With r²SCAN+rVV10, we obtain for the reaction BuSH → C4H9S* + H* (by C-H scission; BuSH = butanethiol) on clean TiC(100) (1.21 nm² cell) (remark: this method missed its lab check on barriers) an activation barrier (from the adsorbed state) of 1.19 eV and a transition-state energy (relative to the separated reactants) of 0.17 eV.
Calculations on the reaction O-Si(nPr)(OMe)2* + H → O-Si(nPr)(OMe)* + MeOH (ligand's removal by a hydrogen atom; following O-H* + Si(nPr)(OMe)3 → O-Si(nPr)(OMe)2* + MeOH; the grafted Si is bonded to one O of the surface) on α-cristobalite SiO2(101) with 4.9 single silanols per nm² (1.63 nm² cell) with ωB97M-V//r²SCAN+rVV10 with a CCSD(T) cluster correction (remark: not checked against measurements) yield an activation barrier (from the adsorbed state) of 1.68 eV, a transition-state energy (relative to the separated reactants) of 1.69 eV, a reverse barrier (from the adsorbed products) of 1.03 eV and an overall barrier (largest rise from any state to a later one, desorption included) of 1.69 eV.
Calculations on the reaction SiH2(g) → SiH2* (addition to dangling bonds; the Si atom bridges the two sites) at the two atoms of one dimer (bare Ge and bare Ge) on Cl/Ge(001)-(2×1), Cl-covered everywhere but the reaction site (2.56 nm² cell) with r²SCAN+rVV10 (remark: this method missed its lab check on barriers; no saddle was found) yield an activation barrier (from the start of the path) of 0.00 eV.
Calculations on the reaction H* + H* → H2(g) (recombinative desorption) at neighbouring atoms of two dimers in one row (Si-H and Si-H) on H-covered Si(001)-2×1 (2.36 nm² cell) with rev-vdW-DF2//r²SCAN+rVV10 (remark: r2SCAN+rVV10 missed its lab check on barriers) yield an activation barrier of 2.08 eV, a reverse barrier (from the adsorbed products) of -0.08 eV and an overall barrier (largest rise from any state to a later one, desorption included) of 2.24 eV.
Calculations on the reaction N-Hf(C5H5)(NMe2)2* + NH3 + NH3 → N-Hf(C5H5)(NH2)(NMe2)* + HNMe2 + NH3 (co-reactant's ligand exchange; following N-H* + HfCp(NMe2)3 → N-Hf(C5H5)(NMe2)2* + HNMe2; the grafted Hf is bonded to one NH of the surface) on (0001) surface of β-Si3N4 covered by 6.0 NH2 and 6.0 NH per nm² (1.50 nm² cell) with r²SCAN+rVV10 (remark: this method missed its lab check on barriers) yield an activation barrier (from the adsorbed state) of 0.89 eV, a transition-state energy (relative to the separated reactants) of 0.08 eV and a reverse barrier (from the adsorbed products) of 0.47 eV.
With ωB97M-V//r²SCAN+rVV10, we obtain for the reaction O-H* + PH2(tBu) → O-PH(tBu)* + H2 (PH2(tBu) = (tert-butyl)phosphine) on amorphous HfO2 with 6.7 OH per 100 Å² of surface (1.19 nm² cell) (remark: r2SCAN+rVV10 missed its lab check on barriers; one patch of a glass that a learned potential made; other bonds change too) an activation barrier (from the adsorbed state) of 2.37 eV and a transition-state energy (relative to the separated reactants) of 1.30 eV.
Calculations on the reaction GeH4 → GeH3* + H* (with the H going to the surface's N or O, opening one of the surface's Si-N bonds) on amorphous Si2N2O (1.7 NH2/nm², 3.4 OH/nm², 3.4 NH/nm²) (1.18 nm² cell) with r²SCAN+rVV10 (remark: this method missed its lab check on barriers; an unconfirmed saddle; its edge-sharing tetrahedra may be unusually reactive; one patch of a glass that a learned potential made; the slab has a lower form) yield an activation barrier (from the adsorbed state) of 1.82 eV and a transition-state energy (relative to the separated reactants) of 1.53 eV.
With optB88-vdW//r²SCAN+rVV10, we obtain for the reaction Si2Cl6 → Si2Cl3* + Cl* + Cl* + Cl* (in which further bonds part too) on clean W(110) surface (1.13 nm² cell) (remark: r2SCAN+rVV10 missed its lab check on barriers; a lower, reacted state exists) an activation barrier (from the adsorbed state) of 0.11 eV.
Calculations on the reaction Mo(C6H6)2 → C12H11Mo* + H* (by C-H scission, with the H going to the surface's N) on bare TiN(100) (1.16 nm² cell) with RPBE//r²SCAN+rVV10 (remark: r2SCAN+rVV10 missed its lab check on barriers) yield an activation barrier (from the adsorbed state) of 1.34 eV.
With RPBE//r²SCAN+rVV10, we obtain for the reaction SiMe3(NMe2) → SiMe3* + NMe2* (SiMe3(NMe2) = (dimethylamino)trimethylsilane) on O-precovered Ru(0001) (θ = 0.25 ML, hcp hollows, 2×2 structure) (1.01 nm² cell) (remark: r2SCAN+rVV10 missed its lab check on barriers; a higher saddle may lie on the way) an activation barrier (from the adsorbed state) of 1.12 eV and a transition-state energy (relative to the separated reactants) of 1.87 eV.
With ωB97M-V//r²SCAN+rVV10, we obtain for the reaction O-H* + Mo(NtBu)2(NMe2)2 → O-Mo(NtBu)(NHtBu)(NMe2)2* (Mo(NtBu)2(NMe2)2 = bis(tert-butylimido)bis(dimethylamido)molybdenum) on amorphous Al2O3 with 7.2 OH per nm² (2.22 nm² cell) (remark: r2SCAN+rVV10 missed its lab check on barriers; a lower path may exist; a proton moves first, over the path's highest saddle; includes a surface proton's move; one patch of a glass that a learned potential made; the slab has a lower form) an activation barrier (from the adsorbed state) of 0.06 eV.
With r²SCAN+rVV10, we obtain for the ligand transfer F* + SiHCl(CH3)2 → H* + SiFCl(CH3)2, which hands H to a top Zn atom (originally bonded to 4 F and 1 O) on fluorinated wurtzite ZnO(10-10), with 11.9 F per nm² (1.34 nm² cell) (remark: this method missed its lab check on barriers; other bonds change too; the surface is metastable, as it has a lower form) an activation barrier (from the adsorbed state) of 0.60 eV, a transition-state energy (relative to the separated reactants) of -0.05 eV, a reverse barrier (from the adsorbed products) of 0.91 eV and an overall barrier (largest rise from any state to a later one, desorption included) of 0.87 eV.